* Sc4Ir7P6 in Im-3m: r2SCAN meta-GGA theoretical band gap with SOC 0.00 eV
* Cs₂Cu₃AcF₁₂ in R-3m: r2SCAN meta-GGA theoretical band gap with SOC 0.00 eV
* Chevrel-type NpMo₆Se₈: r2SCAN meta-GGA theoretical band gap with SOC 0.00 eV
* Mg4IrAu3 in P4/mmm: r2SCAN meta-GGA theoretical band gap with SOC 0.00 eV
* PdSbAs in P2₁3: HSE06 hybrid DFT theoretical band gap with SOC 0.00 eV
* Pu2Br3Cl in C2/m: r²SCAN+rVV10 theoretical band gap with SOC 0.00 eV
* Zr10GeBi6 in P-31m: r2SCAN meta-GGA theoretical band gap with SOC 0.00 eV
* In₂GaBi in P4/mmm: r²SCAN+rVV10 theoretical band gap with SOC 0.00 eV